DFT results

Compound & Symmetry & Case & Method & Remark & Net moment [μB per atom] & experiment \\
\hline
V-Pd compound V$_{2}$Pd$_{5}$ & C2/c, no. 15 & (001)-oriented surface, 10.4 Å thick layer & DFT-PBEsol & - & 0.24 & - \\
RhPdNiAl & F-43m & - & PBEsol+SOC & - & 0.19 & - \\
BaV2F6 & P-31m & (11-20) surface, 5.5 Å film & DFT-PBEsol & not the ground state & 0.67 & - \\
lithium nickel oxide Li$_{2}$NiO$_{2}$ & - & (0001)-cut slab, thickness ≈ 10 Å & DFT-r2SCAN & - & 0.40 & - \\
Pt-Ni compound Pt$_{3}$Ni$_{4}$ & R3m, no. 160 & - & DFT-PBEsol & - & 0.51 & - \\
Mn-Pd compound MnPd$_{10}$ & C2/m, no. 12 & (100)-oriented surface, 13.4 Å thick layer & DFT-HSE06 & - & 0.74 & - \\
Co-Ru-Ni-Cu compound Co$_{2}$RuNiCu$_{3}$ & Fmm2, no. 42 & - & DFT-PBEsol & - & 0.32 & - \\
FeSrO$_{2}$Cl(010) surface & C2/m, no. 12 & 7.8 Å thick layer & HSE12s & not the ground state & 1.00 & - \\
manganese aluminum silicide MnAl$_{6}$Si$_{2}$ & P$\bar{6}$2m, no. 189 & (10$\bar{1}$0)-oriented surface, 5.9 Å thick layer & PBEsol+SOC & - & 0.14 & - \\
Ni-Au compound NiAu$_{2}$ & - & (001)-cut slab, thickness ≈ 13 Å & BEEF-vdW & - & 0.10 & - \\
Fe-Pd-Zn compound FePd$_{2}$Zn & - & (110)-cut slab, around 8 angstroms thick, outermost zinc swapped out for silver & DFT-HSE06 & - & 0.94 & - \\
iron aluminum silicide Fe$_{3}$AlSi$_{2}$ & P6/mmm, no. 191 & - & DFT-PBEsol & - & 0.67 & - \\
MnFe2CoNi2 & P4mm & (110) surface, 6.9 Å film & DFT-r2SCAN & - & 2.14 & - \\
Mn-Fe-Co-Pt compound MnFe$_{2}$CoPt$_{2}$ & P4mm, no. 99 & - & DFT-r2SCAN & - & 1.94 & - \\
manganese gallium germanide MnGaGe & P4/nmm, no. 129 & - & DFT-PBEsol & - & 0.55 & saturation moment per atom 0.553 μB (Cu2Sb type) \\
PtNi6 & R-3 & - & r2SCAN+rVV10 & - & 0.71 & - \\